Formula; Symmetry; Functional; Remark; Relative total energy (Cc phase taken as zero) [meV/atom]
LiAsSe2; C2/m; PBE+D2; -; 13.31
α-quartz SiO2; -; WC; doubtful: it includes the strain energy of another functional's geometry; 2.80
Janus SnSSe; P3m1; PBEsol; doubtful: it includes the strain energy of another functional's geometry; -93.89
zinc-blende SiGe; F-43m; PBEsol; -; 4.85
Al2PAs; Cm; PBE; doubtful: it includes the strain energy of another functional's geometry; 0.55